Compound	Space group	Case	Theory	Remark	Result
zinc diselenite	Pbcn	H(i)	r²SCAN with HSE06 band edges	-	(1+/1-) CTL above the VBM 2.68 eV; (1+/1-) CTL below the CBM 1.72 eV
CaSi(BO3)2	R-3	Si(B)	r²SCAN with HSE06 band edges	-	(1+/1-) CTL above the VBM 5.84 eV; (1+/1-) CTL below the CBM 2.01 eV
BaCu2Se2	Pnma	Mg on Cu's site, site 4c at 0.06 0.25 0.89	HSE	further charges may be stable	(1+/0) CTL above the VBM 1.68 eV; donor ionization energy (1+/0) 0.01 eV
hafnium zirconate	Pc	Al(Hf)–Y(Hf) pair, atomically ordered alloy	HSE	the host may rearrange around Al_Hf–Y_Hf(0)	(0/2-) CTL above the VBM 1.50 eV; (0/2-) CTL below the CBM 4.09 eV
GaAl3P4	P-43m	interstitial H	r²SCAN with HSE06 band edges	-	(1+/1-) CTL above the VBM 1.33 eV; (1+/1-) CTL below the CBM 0.98 eV
Cs2HfF6	P-3m1	S on F's site	HSE	further charges may be stable	(3+/1+) CTL above the VBM 2.70 eV; (3+/1+) CTL below the CBM 6.88 eV; (1+/0) CTL above the VBM 3.96 eV; donor ionization energy (1+/0) 5.61 eV; acceptor ionization energy (0/1-) 5.35 eV; (0/1-) CTL below the CBM 4.23 eV
SrYF5	C2/c	Mn on Y's site	r²SCAN with HSE06 band edges	-	(1-/2-) CTL above the VBM 9.43 eV; (1-/2-) CTL below the CBM 0.06 eV
baghdadite (Ca3ZrSi2O9)	-	N(O), 4e site (0.38, 0.61, 0.73)	DD-RSH-CAM	-	(1+/0) CTL above the VBM 2.22 eV; donor ionization energy (1+/0) 6.13 eV; acceptor ionization energy (0/1-) 3.63 eV; (0/1-) CTL below the CBM 4.72 eV
Sr6Al7O16F	I-42d	V(O), 16e site (0.07, 0.19, 0.31)	r²SCAN with HSE06 band edges	further charges may be stable	(2+/0) CTL above the VBM 4.46 eV; (2+/0) CTL below the CBM 0.80 eV
PtN2S2	C2/m	V(N)	r²SCAN+rVV10 with HSE06 band edges	-	(1+/0) CTL above the VBM 0.15 eV; donor ionization energy (1+/0) 2.52 eV; (0/2-) CTL above the VBM 2.53 eV; (0/2-) CTL below the CBM 0.14 eV
antipolar orthorhombic zirconium(IV) oxide	-	O(i)	r²SCAN with HSE06 band edges	further charges may be stable	(0/2-) CTL above the VBM 2.30 eV; (0/2-) CTL below the CBM 3.08 eV
SrBe3O4 (strontium beryllium oxide)	P-62c	O(i)	r²SCAN with HSE06 band edges	-	(1+/0) CTL above the VBM 0.34 eV; donor ionization energy (1+/0) 5.38 eV; acceptor ionization energy (0/1-) 1.94 eV; (0/1-) CTL below the CBM 3.79 eV; (1-/2-) CTL above the VBM 2.21 eV; (1-/2-) CTL below the CBM 3.52 eV
perchloronaphthalene	P2_1/c	S(Cl), 4e site (0.47, 0.5, 0.16)	HSE	-	acceptor ionization energy (0/1-) 1.76 eV; (0/1-) CTL below the CBM 1.15 eV
α-Al2O3	R-3c	Ti on Al's site next to Zr on Al's site	PBE0	-	(2+/1+) CTL above the VBM 3.98 eV; (1+/0) CTL above the VBM 5.44 eV; acceptor ionization energy (0/1-) 6.79 eV; (1-/2-) CTL above the VBM 8.15 eV
AgSnO(AsO4)	C2/c	As(Sn)	r²SCAN with HSE06 band edges	further charges may be stable	(1+/1-) CTL above the VBM 1.91 eV; (1+/1-) CTL below the CBM 0.39 eV
HoCuS2 (holmium copper sulfide)	Pnma	Ho(i)	HSE	4f levels left out	(3+/2+) CTL above the VBM 1.59 eV; (3+/2+) CTL below the CBM 1.04 eV; (2+/1+) CTL above the VBM 2.01 eV; (2+/1+) CTL below the CBM 0.62 eV
LiTlS	P4/nmm	Tl vacancy	r²SCAN+rVV10 with HSE06 band edges	-	acceptor ionization energy (0/1-) 0.01 eV; (0/1-) CTL below the CBM 1.50 eV
zircon-type hafnium(IV) silicate	-	B(Si)–V(O) pair	PBE0	-	(2+/1+) CTL above the VBM 0.52 eV; (1+/0) CTL above the VBM 5.27 eV; acceptor ionization energy (0/1-) 6.01 eV
InAlP2 (indium aluminum phosphide)	I-42d	V(In)	r²SCAN with HSE06 band edges	further charges may be stable	(2-/3-) CTL above the VBM 1.57 eV; (2-/3-) CTL below the CBM 0.78 eV
olivine-type Mg2SiSe4	-	Se(Si)	r²SCAN with HSE06 band edges	-	(2+/1+) CTL above the VBM 0.14 eV; (2+/1+) CTL below the CBM 2.93 eV; (1+/0) CTL above the VBM 0.67 eV; donor ionization energy (1+/0) 2.40 eV; acceptor ionization energy (0/1-) 1.69 eV; (0/1-) CTL below the CBM 1.37 eV
rutile hafnium(IV) oxide	P4_2/mnm	Ta(Hf)	HSE	-	(2-/3-) CTL above the VBM 5.40 eV; (2-/3-) CTL below the CBM 0.24 eV
C6H4CsNO3	P2_1/c	Cl(O), 4e site (0.14, 0.49, 0.16)	r²SCAN+rVV10 with HSE06 band edges	further charges may be stable	(1+/0) CTL above the VBM 1.80 eV; donor ionization energy (1+/0) 1.97 eV
Sm2Ti2O5S2	I4/mmm	N on S's site	HSE	further charges may be stable; 4f levels left out	acceptor ionization energy (0/1-) 0.21 eV; (0/1-) CTL below the CBM 1.76 eV
α-hexaboron monoxide	-	N(O)	r²SCAN with HSE06 band edges	further charges may be stable	acceptor ionization energy (0/1-) 1.53 eV; (0/1-) CTL below the CBM 1.27 eV
C10H14Cu2I2N4Se2	P21/c	I vacancy	DD-RSH-CAM	-	(1+/0) CTL above the VBM 2.99 eV; donor ionization energy (1+/0) 1.95 eV; acceptor ionization energy (0/1-) 3.72 eV; (0/1-) CTL below the CBM 1.22 eV
Al4SiO8	C2/m	V(O), 4i site at (0.36, 0, 0.54)	DD-RSH-CAM	further charges may be stable	(2+/0) CTL above the VBM 5.13 eV; (2+/0) CTL below the CBM 3.76 eV
MgCd4Te5 (magnesium cadmium telluride)	R3m	V(Mg)	HSE	further charges may be stable	(2+/0) CTL above the VBM 0.42 eV; (2+/0) CTL below the CBM 1.36 eV; (0/2-) CTL above the VBM 0.58 eV; (0/2-) CTL below the CBM 1.20 eV
Hf2N2S	Immm	N(S)	r²SCAN with HSE06 band edges	-	acceptor ionization energy (0/1-) 0.37 eV; (0/1-) CTL below the CBM 2.84 eV
α-zinc pyrovanadate	-	Zn(V)	HSE	-	(1-/2-) CTL above the VBM 2.40 eV; (1-/2-) CTL below the CBM 1.63 eV; (2-/3-) CTL above the VBM 2.83 eV; (2-/3-) CTL below the CBM 1.21 eV
scheelite-type zirconium(IV) silicate	-	O(i)	r²SCAN with HSE06 band edges	-	(2+/1+) CTL above the VBM 0.62 eV; (2+/1+) CTL below the CBM 5.36 eV; (1+/0) CTL above the VBM 1.20 eV; donor ionization energy (1+/0) 4.78 eV; (0/2-) CTL above the VBM 3.10 eV; (0/2-) CTL below the CBM 2.88 eV
Ga3AlP4	P-43m	interstitial H	HSE	-	(1+/1-) CTL above the VBM 1.35 eV; (1+/1-) CTL below the CBM 0.94 eV
barium orthovanadate	R-3m	La(Ba), Wyckoff 6c, x = 0, y = 0, z = 0.21	r²SCAN with HSE06 band edges	further charges may be stable	(1+/0) CTL above the VBM 4.20 eV; donor ionization energy (1+/0) 1.18 eV